Au2Ta5TiHf2 (Pmma) by r²SCAN → formation enthalpy -0.19 eV/atom
Bi6CuNi (Pmn2_1) by r²SCAN → formation enthalpy 0.09 eV/atom
LiCu2B3S6 (I-42d) by r²SCAN+rVV10 → formation enthalpy -0.61 eV/atom
PaSbO4 (Pna2_1) by r²SCAN → formation enthalpy -2.80 eV/atom
Rh2ReMoTi2C3 (R3m) by r²SCAN → formation enthalpy -0.48 eV/atom
VIO5 (P2_1) by r²SCAN+rVV10 → formation enthalpy -1.37 eV/atom
ZrGe2O6 (P-31m) by r²SCAN → formation enthalpy -2.44 eV/atom
LuY4Co4Al3 (Pmc21) by r²SCAN → formation enthalpy -0.23 eV/atom
Mn4Pd2Ge3 (Amm2) by r²SCAN → formation enthalpy -0.32 eV/atom
Os2ThP2 (C2/c) by r²SCAN → formation enthalpy -0.74 eV/atom
MgCaSe2 (R-3m) by r²SCAN → formation enthalpy -1.87 eV/atom
Ag7GeS6 (P213) by r²SCAN → formation enthalpy -0.20 eV/atom
CdCuAgSiSe4 (I-4) by r²SCAN → formation enthalpy -0.47 eV/atom
SnRu2Sc3Cs (I4/mmm) by r²SCAN → formation enthalpy -0.52 eV/atom
AlBe8Cu2Co (R3m) by r²SCAN → formation enthalpy -0.20 eV/atom
Co4Si3P (R3) by r²SCAN → formation enthalpy -0.38 eV/atom